formula & space group & case & method & remark & result \\
\hline
initially bare monoclinic HfO2(-111), after adding 10.7 HF per nm² & - & one impact of a neutral 25 eV Ar atom, incidence along the normal, b = 1.08 Å to F at height 1.5 Å above the top and b = 1.79 Å to F at height 0.9 Å above the top, aimed 0.1 Å from the highest Hf atom, slab at 0 K, depths referenced to the host's highest atom, positive below, negative above & r2SCAN molecular dynamics & the total energy wasn't well conserved; one trajectory, not a mean & ΔPE at 44 fs 7.93 eV; ΔPE at 57.5 fs 9.76 eV; ΔPE at 71 fs 10.70 eV; ΔPE at 83.6 fs 10.17 eV; ΔPE at 124.1 fs 12.67 eV; ΔPE at 490.3 fs 9.53 eV \\
a-Al$_{2}$O$_{3}$/a-InGaZnO$_{4}$ stack & - & O atom (bonded to 1 Al at 1.77 Å, 1 Ga at 1.94 Å and 1 In at 2.19 Å; 2.3 Å from the defect's centre; 0.2 Å into the amorphous InGaZnO4 from the interface) at an O vacancy (charge 0; 0.2 Å into the amorphous InGaZnO4 from the interface) in a stack & r2SCAN ΔSCF on HSE06 geometries & atoms' shifts narrowly missed their lab check; one small model of the interface & ΔE$_{B}$(O 1s) referenced to the average line position inside the a-InGaZnO$_{4}$ layer without the defect -0.11 eV \\
reaction Zr(CH3)2Cp2* + H* → Zr(CH3)Cp2* + CH4* on Al-terminated D023-ZrAl3(110) & - & - & rev-vdW-DF2 & this method missed its lab check; the barrier may be far too high, as the path may not begin at the reactant's lowest pose & E$_{act}$ vs. separately adsorbed reactants 0.77 eV \\
vitreous GeSe$_{2}$ & - & reaction Ge-Se + H2O → Ge-OH + H-Se of one molecule with one Ge-Se bond, in the activated complex for reaction at Ge in 4-fold Se coordination, cleaving a typical 2.39 Å bond to Se that links 2 Ge at an angle of 78° & r2SCAN+rVV10 & a learned potential made the glass; the highest of 2 saddles & atoms-in-molecules (AIM) charge on the Ge undergoing attack 1.16 e; atoms-in-molecules (AIM) net charge of the leaving selenium -0.65 e; q$_{Bader}$(O of the molecule) -1.28 e; q$_{Bader}$(transferred H) 0.59 e \\
a-In–Ga–Zn–O with cation ratio In:Ga:Zn = 2:3:1 & - & H on metal at an O vacancy holding two H (charge +2) & r2SCAN & such values missed their lab check, which had only other elements; a learned potential made the glass; some sites include a lasting rearrangement of the glass & ²H nuclear quadrupole coupling constant C_Q (mean absolute value, 8 sites) 0.074 MHz; smallest ²H NMR quadrupolar coupling magnitude C_Q in a set of 8 sites 0.062 MHz; magnitude of the ²H NQCC C_Q, highest of 8 sites 0.102 MHz; standard deviation (1σ) of the magnitude of the ²H quadrupolar coupling constant C_Q over 8 sites 0.013 MHz \\
Mn_Ni at the NiSi$_{2}$(111) (Si-terminated)/TiN(111) (Ti-terminated) coincidence interface & - & one solute per 0.88 nm² of interface, lattice-matched at 7:12 surface cells with a 10.9° twist, mismatch strain of -2.8% and -2.8% taken up by TiN & PBEsol & the same calculation in r2SCAN missed its lab check; an idealized interface, with no sites tried inside the TiN; the conductor would break within itself first & Rice-Wang change in cleavage work per impurity atom (negative when embrittling), impurity left on the TiN side of the cleaved interface 3.49 eV \\
(101)-oriented alpha-cristobalite SiO$_{2}$ with a silanol number of 4.9 OH/nm2 (all single silanols) & - & reaction Ta-O-H* + GaMe3 → Ta-O-GaMe2* + CH4 (next cycle's ligand exchange; following O-H* + TaCl5 → O-TaCl4* + HCl and then O-TaCl4* + H2O → O-TaCl3(OH)* + HCl and then O-TaCl3(OH)* + H2O → O-TaCl2(OH)2* + HCl and then O-TaCl2(OH)2* + H2O → O-TaCl(OH)3* + HCl and then O-TaCl(OH)3* + H2O → O-Ta(OH)4* + HCl; the grafted Ta is bonded to one O and one OH of the surface), simulation cell of area 1.63 nm² & RPBE//r2SCAN+rVV10 & not checked against measurements & ΔE$_{ads}$ of the pre-reaction complex (negative when bound) -0.01 eV; reaction energy ΔE at the best site sampled, with reactants and products at infinite separation -1.29 eV \\
hydroxylated rutile SnO$_{2}$(110) with 4.7 terminal OH and 4.7 bridging OH per nm² & - & reaction O-GaCl2* + H2O → O-GaCl(OH)* + HCl (co-reactant's ligand exchange; following O-H* + GaCl3 → O-GaCl2* + HCl; the grafted Ga is bonded to one O and one OH of the surface), surface supercell of 1.29 nm² & transition-state theory on HSE06-D3(BJ)//r2SCAN+rVV10 & r2SCAN+rVV10 missed its lab check on barriers; sensitive to the slab's thickness; the products lie above the transition state & log10 r (r in s⁻¹ per free site), from the gas phase at 1 Torr and 100 °C -0.6; log10 r (r in s⁻¹ per free site), from the gas phase at 1 Torr and 200 °C 0.0; log10 r (r in s⁻¹ per free site), from the gas phase at 1 Torr and 300 °C 0.4; log10 r (r in s⁻¹ per free site), from the gas phase at 1 Torr and 400 °C 0.7; base-10 logarithm of the rate constant (s⁻¹) at 100 °C, with the adsorbed state as the initial state 0.3; base-10 logarithm of the rate constant (s⁻¹) at 200 °C, with the adsorbed state as the initial state 3.0 \\
CH$_{3}$CHNHCH$_{3}$(ads) → CH$_{3}$CNHCH$_{3}$(ads) + H(ads) on CoSi$_{2}$(110) with mixed Co/Si termination & - & - & harmonic transition-state theory on optB88-vdW//rev-vdW-DF2 & the same calculation in rev-vdW-DF2 missed its lab check on barriers & 200 °C forward rate constant, log10(k/s⁻¹) 0.7; 300 °C forward rate constant, log10(k/s⁻¹) 2.8; 400 °C forward rate constant, log10(k/s⁻¹) 4.3; log10 of the reverse reaction rate per site in s⁻¹ at unit coverages and 300 °C 7.7 \\
hexagonal Ru (elemental ruthenium) & P6$_{3}$/mmc & solute Co on the (0001) surface, dense-packed B step with triangular microfacets, non-reconstructed (01-19) vicinal with an A-B-A-B step sequence and 10.5 Å mean step spacing, hcp-site Co_ad on the terrace, one every 8.1 Å of step & LDA on rescaled PBEsol geometries & - & magnetic moment on the Co atom 1.3 μ_B \\
reaction Ir(MeCp)(cod)* → Ir(cyclo[CCH2CH2CHCHCH2CH2CH])(MeCp)* + H* on Ir(111) precovered with 5.6 CO per nm² & - & 1.61 nm² cell, cod: 1,5-cyclooctadiene & harmonic transition-state theory on RPBE//rev-vdW-DF2 & any barrier to entering the layer is left out; may be too fast, as any rise to the separated fragments isn't counted & common logarithm of the reaction probability per surface collision from the gas phase at 300 °C, layer blocking not included -25.5 \\
Mg-doped Si (Fd-3m, 3.12 at.% substitutional Mg, 1.5×10²¹ cm⁻³) & - & periodically doped with neutral impurities, r2SCAN cell parameters from before doping, excluding SOC & HSE06 on r2SCAN geometries & not checked against measurements; its carriers are neither clearly free nor bound; the valence band edge is ill-defined & dopant-induced shift ΔE of the lowest-lying sublevel of the minority-spin valence-band edge -0.542 eV; minority-spin spectral weight of the lowest VBM sublevel 44 %; energy of the second-lowest minority-spin VBM-derived level relative to the undoped VBM 0.897 eV; minority-spin spectral weight of the second-lowest level of the split valence band edge 51 % \\
triclinic Ge$_{4}$SeS$_{3}$ & P-1 & Mo interstitial defect, alloy with ordered site occupancies & r2SCAN+rVV10 with HSE06 band edges & a lower state may be missing; a charge may not be stable; a further charge may be stable & maximum stable charge state 4 e; minimum stable charge q$_{min}$ -4 e \\
Si$_{2}$N$_{2}$O (disilicon dinitride oxide) & - & recoiling Si atom, sinoite structure, c < b < a, PKA bonded to 3 N and 1 O, 200-atom cell, 0 K, recoil along [-0.25 0.69 1], 46° from the nearest bond direction, impact parameter 0.5 Å to the O atom 3.3 Å ahead, single trajectory at E$_{PKA}$ = 46.9 eV & r2SCAN molecular dynamics & - & PKA kinetic energy at t = 37.13 fs 4.58 eV; PKA kinetic energy at t = 54.69 fs 1.77 eV; PKA kinetic energy at t = 82.48 fs 0.37 eV; PKA kinetic energy at t = 122.83 fs 1.13 eV; PKA kinetic energy at t = 184.75 fs 2.10 eV; PKA kinetic energy at t = 275.48 fs 0.18 eV \\
hydroxylated wurtzite ZnO(0001) (5.6 bridging OH/nm²) & - & O atom (in C4H10AlO; bonded to C and Al, and to Zn of the surface) of the adsorbed product of the step O-H* + AlMe2(OiPr) → O-AlMe(OiPr)* + CH4, surface coverage 0.92 nm⁻² & PBEsol ΔSCF on r2SCAN+rVV10 geometries & not checked against measurements; the slab has an unscreened polarization field; the product may have lower forms & ΔE$_{B}$(O 1s) relative to gas-phase Al(CH3)2(OiPr) (O bonded to C and Al) -2.05 eV \\
hexagonal Pd$_{2}$Si (dipalladium silicide) & P-62m & migration of the Ta interstitial & PBEsol on r2SCAN geometries & not checked against measurements & migration energy along [001] 2.59 eV; upper bound on the migration barrier for three-dimensional diffusion 3.59 eV; formation energy of the highest transition state for Ta migration, referenced to bulk Ta 4.10 eV \\
cubic HfN (hafnium(III) nitride) & Fm-3m & free-standing 0.6 nm diameter [110] nanowire, Hf$_{4}$N$_{4}$ per period, 8 atoms in total & RPBE on rescaled r2SCAN geometries & - & electronic density of states at the Fermi energy, N(E$_{F}$) 0.275 states/(eV atom) \\
reaction SiCH3* → CH3* + Si* on Si-terminated NiSi2(111) precovered with 5.2 CH3 per nm² & - & A = 1.15 nm² & optB88-vdW//rev-vdW-DF2 & not checked against measurements & Δ$_{r}$E for separately adsorbed species -0.25 eV \\
CHCHCH adsorbed on Pt(111) & - & - & r2SCAN+rVV10//rev-vdW-DF2 & the same calculation in rev-vdW-DF2 missed its lab check & formation energy with CH$_{4}$(g) and H$_{2}$(g) as reference states 2.91 eV \\
a-In–Ga–Zn–O with cation ratio In:Ga:Zn = 3:2:1 & - & In atom (bonded to 5 O; to 6 O without the defect; 2.83 Å from the defect) at an O vacancy holding two H (charge +2; as one H on metal and a hydroxyl; the missing O was bonded to 2 In, 1 Ga and 1 Zn; nearest metals Zn at 1.8 Å, Ga at 1.9 Å, In at 2.8 Å, In at 2.8 Å and In at 3.2 Å) & r2SCAN & such values missed their lab check, which had only other elements; a learned potential made the glass & C_Q (e²qQ/h) of ¹¹⁵In 296 MHz; quadrupolar asymmetry 0.34 \\
a-In–Ga–Zn–O with cation ratio In:Ga:Zn = 1:4:1 & - & O atom (bonded to 1 In and 2 Ga at 1.83 to 2.23 Å), undefected host, quenched structure no. 8 & r2SCAN with semicore states & such values missed their lab check; a learned potential made the glass & ¹⁷O quadrupole coupling constant (C_Q) 5.61 MHz \\
an extra N atom in amorphous Ta50N32O18 & - & mean over cells & r2SCAN & not checked against measurements; a cell of the glass isn't fully settled; the settled glass's own saddles weren't calculated, which makes the barrier unsure; an unconverged hop may be higher; exchange with the host's own atoms wasn't searched, and may be easier; a learned potential made the glass & zero-point shift in the permeation activation energy relative to N$_{2}$(g) 0.01 eV \\
gaseous P(CF3)2 & - & name: bis(trifluoromethyl)phosphorus & G0W0@ωB97X-D3(BJ)//ωB97X-D3(BJ) & not checked against measurements & ionisation energy of occupied level 7, counted from the highest, degenerate levels grouped 16.5 eV; ionisation energy of occupied level 8, counted from the highest, degenerate levels grouped 17.1 eV; ionisation energy of occupied level 9, counted from the highest, degenerate levels grouped 17.3 eV; ionisation energy of occupied level 10, counted from the highest, degenerate levels grouped 17.6 eV; ionisation energy of occupied level 11, counted from the highest, degenerate levels grouped 20.0 eV; ionisation energy of occupied level 12, counted from the highest, degenerate levels grouped 20.7 eV \\
a single Zn adatom on TiN(111), with a full layer of O in the places of the next N & - & unreacted with the surface & r2SCAN+rVV10 & this method missed its lab check; an idealized termination & binding energy relative to the free atom (positive = bound) 0.16 eV \\